amorphous As2Se3, one NH3 molecule, at one cell's bottleneck, centred 2.03 Å from the nearest atom of the undisturbed glass, closest contact H to Se 2.57 Å; transition-state theory on r²SCAN+rVV10 (remark: not checked against measurements; a learned potential made the glass; a lower path may be missing; uncertain by an order of magnitude or more; a real film may be far more permeable); log10 permeability coefficient (mol m⁻¹ s⁻¹ Pa⁻¹) for that cell at 200 °C, dilute gas -20.0; log10 permeability coefficient (mol m⁻¹ s⁻¹ Pa⁻¹) for that cell at 400 °C, dilute gas -18.4
GeSe2 glass, one He atom; transition-state theory on rev-vdW-DF2 on r²SCAN+rVV10 geometries (remark: not checked against measurements; a learned potential made the glass; uncertain by an order of magnitude or more; a real film may be far more permeable); lg P at 25 °C (permeability P in mol/(m·s·Pa), dilute permeant, median over 5 cells) -18.7; lg P at 200 °C (permeability P in mol/(m·s·Pa), dilute permeant, median over 5 cells) -16.7; lg P at 400 °C (permeability P in mol/(m·s·Pa), dilute permeant, median over 5 cells) -15.6
TiSi2O6 glass, one Xe atom, at one cell's bottleneck, in a ring of 2 Ti, 5 Si and 7 O atoms, centred 1.53 Å from the nearest atom of the undisturbed glass, closest contact Xe to Ti 2.74 Å; transition-state theory on r²SCAN+rVV10 (remark: not checked against measurements; a learned potential made the glass; bonds of the glass change; uncertain by an order of magnitude or more; a real film may be far more permeable); log10 permeability coefficient (mol m⁻¹ s⁻¹ Pa⁻¹) for that cell at 25 °C, dilute gas -58.8; log10 permeability coefficient (mol m⁻¹ s⁻¹ Pa⁻¹) for that cell at 200 °C, dilute gas -42.5; log10 permeability coefficient (mol m⁻¹ s⁻¹ Pa⁻¹) for that cell at 400 °C, dilute gas -34.2; log10 permeability coefficient (mol m⁻¹ s⁻¹ Pa⁻¹) for that cell at 900 °C, dilute gas -25.8